V₂O₅ (space group P2₁/c, No. 14), 2D form, 1-layer slab by r2SCAN+D3(BJ) -> ΔEf -2.32 eV/atom
YAgSSe (space group P2₁, No. 4) by MS0 -> ΔEf -1.39 eV/atom
Co₃Si₂Ge (space group P3̄m1, No. 164) by mBEEF -> ΔEf -0.29 eV/atom
Ru₇Rh₂Pt₅ (space group P3m1, No. 156) by GGA-PBEsol -> ΔEf 0.02 eV/atom
Pd₈AuIn₂ (space group Immm, No. 71) by GGA-PBEsol -> ΔEf -0.26 eV/atom
TaTi2O6 (space group P42/mnm) by SevenNet-l3i5 (machine-learned potential) -> ΔEf -2.94 eV/atom
Nb₅Pd₂ (space group I4/mmm, No. 139) by MS-PBEl (remark: doubtful: it includes the strain energy of another functional's geometry) -> ΔEf -0.21 eV/atom
KBiS₂ (space group P3̄m1, No. 164) by HSE -> ΔEf -0.78 eV/atom
Ba₅SnS₆ (space group C2/m, No. 12) by r2SCAN+SOC (remark: doubtful: it includes the strain energy of another functional's geometry) -> ΔEf -2.08 eV/atom
Y8O3N3 (space group C222) by GGA-PBEsol (remark: doubtful: it relaxed to a cell whose proportions differ from the given one's by over 8%) -> ΔEf -2.09 eV/atom
beta-Mn₃Al₉Si by r2SCAN+rVV10 -> ΔEf -0.26 eV/atom
Sc5Pd4Al (space group P4/mmm) by r²SCAN -> ΔEf -0.84 eV/atom